{"compound": "TiCpCl2 adsorbed on Al-terminated γ-TiAl(110)", "method": "rev-vdW-DF2", "remark": "this method missed its lab check", "ΔE_form (ref. Ti(s), CH4(g), HCl(g), H2(g)) [eV]": 0.69}